Simulation summary

amorphous In-Ga-Zn oxide (In:Ga:Zn = 2:1:1), O atom (bonded to 1 In, 1 Ga and 1 Zn; 2.69 Å from the defect) at interstitial H (charge -1; as H on metal; nearest metals Zn at 1.7 Å, In at 2.0 Å, Ga at 2.7 Å, In at 3.2 Å and In at 3.3 Å) | LAK on r2SCAN geometries (remark: such values missed their lab check; a learned potential made the glass; usually not the lowest form at this charge) | C_Q(¹⁷O): 5.49 MHz
single interstitial Mg atom in a-W2N, initially placed in the largest voids and relaxed, averaged over sites | PBEsol on r2SCAN geometries (remark: not checked against measurements; a learned potential made the glass; the glass settled further at some sites) | formation energy in the Mg-rich limit (bulk Mg reference): -0.32 eV
gas-phase reaction BMe3(NHMe2) → BMe3 + HNMe2 | r2SCAN-D4//PBE0-D3(BJ) (remark: this method missed its lab check) | BDE_298: 74.2 kJ mol⁻¹
interstitial H in amorphous In-Ga-Zn oxide (In:Ga:Zn = 2:3:1), charge +1, as a hydroxyl whose O is bonded to Ga at 1.86 Å, In at 2.11 Å, with the next O 1.49 Å from H | r²SCAN (remark: a learned potential made the glass; this method's wavenumbers just missed their lab check) | harmonic O–H stretch wavenumber: 2564 cm-1 | length of the O–H bond: 1.023 Å | Bader atomic charge of H: 0.63 e
bare TiN(100), reaction [C5H7O2]* + TiCl4 → Cl* + [C5H7O2]TiCl3* at a full inhibitor layer of acetylacetone (enol) (bound by Hacac → C5H7O2* + ½ H2; 3.4 per nm²), 1.78 nm² cell, gas at 10 Pa | transition-state theory on optB88-vdW//r2SCAN+rVV10 (remark: not checked against measurements; from a constrained structure, not a true saddle; the adsorbed precursor is ionized, so this holds only at about one per cell; the top may be a constrained point on the way into the layer; with estimated vibrations) | Arrhenius Ea of the reaction from the adsorbed state at 250 °C: 1.94 eV | log10[k(250 °C)/s⁻¹] for the adsorbed precursor state reacting: -7.2 | log10(forward TOF / s⁻¹) at 250 °C, without the back reaction: -10.8
clean AlN(0001)-2×2 with Al adatoms, reaction C3H8(g) → CH(CH3)2* + H* (dissociative adsorption; CH(CH3)2 goes to the Al rest atom and H to the Al adatom) at an adatom and the nearest rest atom (bare Al and bare Al), 1.00 nm² cell | transition-state theory on r2SCAN+rVV10 (remark: this method missed its lab check on barriers) | log rate (base 10, s⁻¹ per free site) with the gas at 1 Torr as the initial state, at 1100 °C: -0.4 | log rate (base 10, s⁻¹ per free site) with the gas at 1 Torr as the initial state, at 1350 °C: 0.1 | log rate (base 10, s⁻¹ per free site) with the gas at 1 Torr as the initial state, at 1600 °C: 0.5
gaseous NI3, name: nitrogen triiodide | binary-encounter-Bethe (BEB) theory on Hartree-Fock orbitals with an ωB97M-V threshold (remark: not checked against measurements) | σ_ion (total, electron impact, 70 eV): 16.8 Å² | σ_ion (total, electron impact, 100 eV): 15.5 Å² | σ_ion (total, electron impact, 200 eV): 11.4 Å² | σ_ion (total, electron impact, 500 eV): 6.30 Å² | σ_ion (total, electron impact, 1000 eV): 3.73 Å²
NiAs-type AuSn | RPBE | unit cell dimension a: 4.460 Å | cell length c: 5.723 Å; vs experiment: a = 4.314, c = 5.512 Å (NiAs type)